Simulation summary

Formula  Space group  System  Method  Remark  Density of states within about 0.4 eV of the Fermi energy [states/eV per atom]
As4B5Ga3N4  No. 8  neutral gallium on the arsenic site (site 3 of 4), 32-atom cell  rev-vdW-DF2  -  0.097
FeLaSn3  No. 107  -  OFR2  -  0.616
Ca2GaIn8  No. 123  neutral indium vacancy (site 2 of 3), 33-atom cell  HSE06 hybrid DFT  -  0.412
NbPd2Pt5  No. 139  neutral platinum vacancy (next to 4 Nb and 8 Pt), 32-atom cell  OFR2  -  0.780
Ba3LiO9Ru2  No. 164  -  AM05  -  0.628
Au8MgIn15  F-43m  -  WC  doubtful  0.321
CuO  No. 131  silver incorporated on the copper sublattice, 1 in 16  HSE06 hybrid DFT  -  0.337
BiPd6Zr  No. 123  lead incorporated on the bismuth sublattice, 1 in 4  HSE06 hybrid DFT  -  0.284